Simulation summary

clean W(110) surface, reaction C7H18NSi* → CH2* + C6H16NSi* at a full inhibitor layer of (diethylamino)trimethylsilane (bound by SiMe3(NEt2) → SiC7H18N* + ½ H2; 2.0 per nm²), surface cell area 1.48 nm² | r²SCAN+rVV10 | Si–C separation at the saddle point for the bond that breaks 2.04 Å | lower bound for the imaginary normal-mode frequency of the first-order saddle point 61 1/cm | ZPVE contribution to the activation energy -0.02 eV
clean Ru(0001) surface, reaction 2 SiC4H11O3* → SiC4H12O3* + C4H9 + SiHO3* at a full inhibitor layer of butyltrihydroxysilane (bound by Si(nBu)(OH)3 → SiC4H11O3* + ½ H2; 5.1 per nm²), surface cell area 1.57 nm² | r²SCAN+rVV10 | Si–C separation at the saddle point for the bond that breaks 2.59 Å | lower bound for the imaginary normal-mode frequency of the first-order saddle point 438 1/cm | ZPVE contribution to the activation energy -0.08 eV
bare Pt(111), reaction C5H14NSi* → CH2* + C4H12NSi* at a full inhibitor layer of (dimethylamino)trimethylsilane (bound by SiMe3(NMe2) → SiC5H14N* + ½ H2; 1.8 per nm²), 1.67 nm² cell | r²SCAN+rVV10 | Si–C separation at the saddle point for the bond that breaks 1.97 Å | lower bound for the imaginary normal-mode frequency of the first-order saddle point 167 1/cm | ZPVE contribution to the activation energy -0.05 eV
clean Mo(110) surface, reaction C3H9Si* → CH3* + C2H6Si* at a full inhibitor layer of (diethylamino)trimethylsilane (bound by SiMe3(NEt2) → C4H10N* + SiC3H9*; 1.3 per nm²), surface cell area 1.54 nm² | r²SCAN+rVV10 | Si–C separation at the saddle point for the bond that breaks 2.30 Å | lower bound for the imaginary normal-mode frequency of the first-order saddle point 263 1/cm | ZPVE contribution to the activation energy -0.04 eV
clean Co(0001) surface, reaction C5H14NSi* → CH3* + C4H11NSi* at a full inhibitor layer of (dimethylamino)trimethylsilane (bound by SiMe3(NMe2) → SiC5H14N* + ½ H2; 2.0 per nm²), surface cell area 1.47 nm² | r²SCAN+rVV10 | Si–C separation at the saddle point for the bond that breaks 2.02 Å | lower bound for the imaginary normal-mode frequency of the first-order saddle point 118 1/cm | ZPVE contribution to the activation energy -0.05 eV
clean C54-TiSi2(001), reaction C3H9Si* → CH3* + C2H6Si* at a full inhibitor layer of (dimethylamino)trimethylsilane (bound by SiMe3(NMe2) → SiC3H9* + C2H6N*; 1.3 per nm²), surface cell area 1.57 nm² | r²SCAN+rVV10 (remark: the slab has a lower form) | Si–C separation at the saddle point for the bond that breaks 2.81 Å | lower bound for the imaginary normal-mode frequency of the first-order saddle point 147 1/cm | ZPVE contribution to the activation energy -0.08 eV